DFT results

- SbTeCl (#156), V_Cl⁰, 27-atom cell, from the pure elements: TM (remark: doubtful: it includes the strain energy of another functional's geometry) formation energy 2.05 eV
- TiHfN (#156), Ti_Hf⁰, 27-atom cell, from the pure elements: SG4 (remark: doubtful: it includes the strain energy of another functional's geometry) formation energy 0.01 eV
- CuAu5Ca6 (#65), Ca_Au⁰ (site 1 of 3), 36-atom cell, from the pure elements: PBEsol (remark: doubtful) formation energy 1.82 eV
- SnAg2SiTe4 (#42), V_Te⁰ (site 1 of 2), 32-atom cell, from the pure elements: PBEsol+D3 (remark: doubtful: it includes the strain energy of another functional's geometry) formation energy 1.16 eV